DFT results

## Nb2VSe4 [C2/m]
DFT (PBEsol) results
remark: not the ground state
net magnetic moment μ: 0.30 μ_B/atom

## (11-20)-oriented SrPtSb surface [P-6m2, No. 187], 11.3-Å-thick slab
rev-vdW-DF2 results
E_vac − E_F: 3.94 eV

## WCl4 [C2/m], Br substituting for Cl (site 1 of 3), 1 in 24
GW (G0W0@r2SCAN) results
calculated energy gap between occupied and unoccupied states: 1.379 eV

## MgMn2O8 [P-3m1, No. 164], two-dimensional structure, number of layers: 2
r2SCAN+rVV10 results
CBM effective mass: 3.48 m_e

## Y19ZrIn12 [C2, No. 5]
DFT (r2SCAN) results
a-axis lattice constant: 13.63 Å
cell parameter along the b axis: 12.23 Å
lattice constant c: 12.01 Å

## Sc3Hf [Pmmn, No. 59]
DFT (r2SCAN) results
Debye temperature from elastic constants: 300.5 K

## Cd5HgTe6 [R3, No. 146], neutral Vac_Cd (site 1 of 3), supercell size: 24 atoms, reference: pure elements
MACE-MPA-0 (machine-learned potential) results
formation energy E_f: 1.82 eV

## Sr2CdO3 [Immm]
DFT (r2SCAN) results
formation enthalpy: -2.39 eV per atom

## MgFeBi2O6 [R3, No. 146], Sc_Mg, on 1 of 4 sublattice sites
r2SCAN+rVV10 results
remark: doubtful: it includes the strain energy of another functional's geometry
substitution energy E_sub: -4.04 eV

## Mg2ScTaO6 [R3, No. 146]
DFT (r2SCAN) results
calculated largest E_g near the Fermi energy: 4.941 eV
calculated energy gap between occupied and unoccupied states: 4.941 eV

## (10-10)-oriented ScAuIn surface [P63/mmc, No. 194], 8.3-Å-thick slab
DFT (PBEsol) results
E_vac − E_F: 3.26 eV

## (001)-oriented Mg2GaAl2 surface [P2/m, No. 10], 13.8-Å-thick slab
hybrid DFT (HSE06) results
E_vac − E_F: 4.17 eV